Computed values

Fe<sub>5</sub>Ge<sub>3</sub> (I4/mcm, #140); SevenNet-l3i5 (machine-learned potential); average volume per atom 12.7 Å3/atom
BiIn<sub>2</sub>LaSe<sub>4</sub> (P2/m, #10), +2.4% biaxial strain parallel to (010); r2SCAN meta-GGA; lattice parameter along the a axis 7.666 angstrom; unit-cell parameter b 4.261 angstrom; unit-cell parameter c 8.152 angstrom; D<sub>calc</sub> 5.873 g/cm^3; average nearest-neighbor distance 3.078 angstrom; minimum first-shell coordination distance d<sub>min</sub> of In 3.300 angstrom
thortveitite (Sc<sub>2</sub>Si<sub>2</sub>O<sub>7</sub>) (C2/m, #12); r2SCANh; computed direct band gap 6.157 eV
InAg<sub>2</sub>F<sub>5</sub> (Cmcm, #63), +1% biaxial strain parallel to (010); GGA-PBEsol; electron effective mass m* 0.48 m0
In<sub>2</sub>Si<sub>2</sub>O<sub>7</sub> (P2<sub>1</sub>/m, #11), fixed Y<sub>2</sub>Si<sub>2</sub>O<sub>7</sub> cell; r2SCAN meta-GGA; computed bandgap energy 2.58 eV
Ga<sub>3</sub>Au<sub>4</sub>Sb (I4/mmm, #139); PET-OMat-S (machine-learned potential) (remark: without LO-TO splitting); highest-frequency Γ mode without LO–TO splitting 161 cm-1
Ca<sub>2</sub>Sr<sub>2</sub>SiGe (Imma, #74); GGA-PBEsol; lattice parameter along the a axis 6.906 angstrom; unit-cell parameter b 6.906 angstrom; unit-cell parameter c 15.40 angstrom; D<sub>calc</sub> 3.221 g/cm^3; average nearest-neighbor distance 3.046 angstrom
PtS<sub>2</sub> (R-3m, #166); HSE06+D3; lattice parameter along the a axis 3.512 angstrom; unit-cell parameter c 18.33 angstrom; D<sub>calc</sub> 6.596 g/cm^3; average nearest-neighbor distance 2.370 angstrom; minimum first-shell coordination distance d<sub>min</sub> of Pt 2.370 angstrom; longest Pt bond length in the first coordination shell 2.370 angstrom; vs lab value: PtS2 (CdI2 type, P-3m1): density = 7.7 g/cm³ (single crystal, slightly Pt-deficient, hydrostatic weighing)